{"formula": "Si vacancy near the interface of HfO2/SiO2 on Si0.75Ge0.25(001) strained to Si", "case": "1.7 Å into the Si0.75Ge0.25 from interface 1, the upper (001) face of Si0.75Ge0.25 against SiO2, at a site bonded to 1 Ge + 3 Si", "xc": "DFT-r2SCAN", "remark": "one site in one model; one charge is only metastable; a nearby site is lower; a lower state of another sort isn't counted; includes a wider rearrangement of the stack; not converged with the cell's size; an unsure charge correction; the same calculation in HSE06 missed its lab check", "E(0/-4) − EV, with EV of Si0.75Ge0.25 [eV]": -0.14, "E(-2/-4) − EV, with EV of Si0.75Ge0.25 [eV]": -0.67}
{"formula": "imidazole adsorbed on TiN(111), with a full layer of NH in the places of the next N", "case": "non-dissociative adsorption, θ = 1.08 nm⁻²", "xc": "r2SCAN+rVV10", "remark": "an idealized termination", "deformation energy of the surface [eV]": 0.09, "adsorbate deformation energy [eV]": 0.02, "adsorbate-surface interaction energy relative to the deformed fragments [eV]": -0.56, "nonlocal correlation contribution to the adsorption energy (dispersion) [eV]": -0.24}
{"formula": "tetragonal B2CIr2La", "sg": "I4/mmm", "case": "DFT-r2SCAN optimised crystal structure", "xc": "DFT-r2SCAN", "areal ballistic conductance for transport normal to the (001) plane [×10¹⁵ S/m²]": 0.473, "areal ballistic conductance for transport normal to the (100) plane [×10¹⁵ S/m²]": 0.646, "areal ballistic conductance for transport normal to the (110) plane [×10¹⁵ S/m²]": 0.633, "areal ballistic conductance for transport normal to the (101) plane [×10¹⁵ S/m²]": 0.624, "areal ballistic conductance for transport normal to the (111) plane [×10¹⁵ S/m²]": 0.625}
{"formula": "nitrogen substituting for oxygen in amorphous indium gallium zinc oxide (In:Ga:Zn = 5:1:3)", "xc": "HSE06 (relaxed in HSE06)", "remark": "a learned potential made the glass; not checked against measurements, and a related check on crystals missed", "σ[ε(+1/-1)], site-to-site [eV]": 0.27, "σ[ε(+1/0)], site-to-site [eV]": 0.35, "σ[ε(0/-1)], site-to-site [eV]": 0.47, "standard deviation over sites of the (+1/-1) transition level above the valence band maximum [eV]": 0.24, "standard deviation over sites of the (+1/0) transition level above the valence band maximum [eV]": 0.31, "standard deviation over sites of the (0/-1) transition level above the valence band maximum [eV]": 0.47}
{"formula": "α-cristobalite SiO2(101) slab bearing 4.9 single silanols (≡Si-OH) per square nanometer of surface", "case": "band of the skeletal bend at C bonded to three C and N (mixed with the skeletal bend at Mo bonded to three N and O; rock of CH3 bonded to C; the 2nd highest in wavenumber of 3 such; one mode per cell) at the reacting site after the step O-H* + Mo(NtBu)2(NMe2)2 → O-Mo(NtBu)2(NMe2)* + HNMe2, simulation cell of 1.6 nm²", "xc": "r2SCAN+rVV10", "remark": "the product may have lower forms", "share of the assigned vibration in the band [%]": 46}
{"formula": "cubic Ge", "sg": "Fd-3m", "case": "Cu interstitial at the (111) coherent twin boundary, defect charge of +1", "xc": "r2SCAN (VASP)", "net atomic charge of Cu from Bader analysis, lowest-energy site in the fault [e]": 0.1, "distance from Cu to its nearest Ge neighbour at the most energetically favourable site in the fault [angstrom]": 2.448, "Bader charge of Cu far from the fault [e]": 0.1, "distance from Cu to its nearest Ge neighbor in the bulk-like region far from the fault [angstrom]": 2.447}
{"formula": "4-cation-layer brookite TiO2(210) slab in vacuum", "case": "indices in the a, b, c = 9.2, 5.4, 5.1 Å setting, adsorbate-free", "xc": "r2SCAN+rVV10", "remark": "not checked against measurements", "average bond length of 2-fold coordinated surface O [angstrom]": 1.83, "average Bader charge of 2-fold coordinated surface O [e]": -1.03, "average bond length of 3-fold coordinated surface O [angstrom]": 1.96, "average Bader charge of 3-fold coordinated surface O [e]": -1.21}
{"formula": "the gas-phase reaction Se(tBu)2 → Se(tBu) + tBu", "xc": "a collision-limit estimate on r2SCAN-D4//PBE0-D3(BJ)", "remark": "not checked against measurements", "log₁₀ of the upper-bound high-pressure-limit rate coefficient in s⁻¹ at 200 °C": -2.4, "log₁₀ of the upper-bound high-pressure-limit rate coefficient in s⁻¹ at 300 °C": 1.6, "log₁₀ of the upper-bound high-pressure-limit rate coefficient in s⁻¹ at 400 °C": 4.3}
{"formula": "amorphous form of InGaZnO4", "case": "O atom (bonded to 1 In, 1 Ga and 2 Zn at 1.87 to 2.27 Å), sample 7, generated by quenching, no defect introduced", "xc": "LAK on r2SCAN geometries", "remark": "such values missed their lab check; a learned potential made the glass", "¹⁷O quadrupolar coupling constant C_Q [MHz]": 2.98}
{"formula": "transfer of one chlorine atom from adsorbed MoO2(NH)Cl to the Mo/N-terminated β-Mo2N(001) surface to leave adsorbed MoO2(NH)", "xc": "optB88-vdW//rev-vdW-DF2", "remark": "the same calculation in rev-vdW-DF2 missed its lab check; the program warned about an electronic state", "intrinsic activation energy of the surface step, from the adsorbed reactant [eV]": 0.20}
{"formula": "Ni diffusion along the Σ9 (114)[1-10] symmetric tilt grain boundary in bcc W", "xc": "RPBE", "remark": "the same calculation in r2SCAN missed its lab check", "diffusion barrier of the Ni_WV_W pair along [1-10] [eV]": 1.91, "diffusion barrier of the Ni_WV_W pair along [22-1] [eV]": 2.72, "nickel interstitial or interstitialcy migration barrier in the [1-10] direction [eV]": 1.79}
{"formula": "Ce-alloyed polar Pca2₁ Hf0.5Zr0.5O2 with Ce on 6.25% of cation sites", "case": "(111) layer under equibiaxial strain of +3%, one Hf15Zr15Ce2O64 special quasi-random cell, domain-wall-free polarization reversal through the tetragonal phase", "xc": "DFT (LDA)", "remark": "the same calculation in r2SCAN+rVV10 missed its lab check; the tetragonal structure is no minimum here, so the path may pass by others; real films switch at far lower fields", "theoretical intrinsic coercivity from the steepest slope of the polarization-reversal path, forward [MV/cm]": 7.2, "ideal coercive field from the steepest point of the switching energy profile, backward [MV/cm]": 5.6}
{"formula": "a-In-Zn-O (cation ratio In:Zn = 1:3)", "case": "O atom (neighbours Zn at 1.96 Å (which has 4 O), Zn at 2.05 Å (4 O), In at 2.07 Å (5 O), Zn at 2.36 Å (5 O), Zn at 2.44 Å (5 O)), sample 2, generated by quenching, no defect introduced", "xc": "DFT-r2SCAN", "remark": "not checked against measurements; a learned potential made the glass", "O 1s binding energy shift in the initial-state approximation, relative to the O mean in the pristine film [eV]": 0.12}
{"formula": "clean NiSi(010) surface (indexed in Pnma with b as the shortest axis)", "case": "F atom (bonded to N; one of 3 alike) of intact adsorbed NF3, adsorbed at a surface density of 0.89 × 10¹⁴ per cm²", "xc": "PBEsol ΔSCF on r2SCAN+rVV10 geometries", "remark": "its lab check passed, but had no case like this; the thin slab distorts; the surface is metastable, as it has a lower form; at best metastable, as a reacted form is lower", "F 1s core-level binding energy relative to EF (calibrated against one experimental peak) [eV]": 686.42}
{"formula": "PtSe2 on HfSe2 (antiparallel heterobilayer, AbC AcB stacking)", "case": "site order bottom to top, uppercase = anion, coherently strained layers", "xc": "rev-vdW-DF2", "remark": "not checked against measurements", "calculated bandgap [eV]": 0.45}
{"formula": "amorphous form of Ga2O3", "case": "Ga atom (neighbours O at 1.82, 1.84, 1.87 and 1.88 Å; nearest metal Ga at 2.91 Å; 4.51 Å from the defect) at an O vacancy (charge +1; the missing O was bonded to 4 Ga; nearest metals Ga at 1.7 Å, Ga at 2.1 Å, Ga at 2.2 Å, Ga at 2.3 Å and Ga at 3.3 Å)", "xc": "HSE06 on r2SCAN geometries", "remark": "not checked against measurements; a learned potential made the glass; this method's Ga and In couplings were 30 to 70% too small in two measured radicals; the isotropic part lacks core polarization; this form is never the stable one in HSE06", "isotropic hyperfine parameter for ⁶⁹Ga [MHz]": 56.0, "smallest-magnitude principal value of the ⁶⁹Ga hyperfine tensor [MHz]": 52.8, "⁶⁹Ga hyperfine principal value (intermediate in magnitude) [MHz]": 53.0, "largest-magnitude ⁶⁹Ga A-tensor principal component [MHz]": 62.3}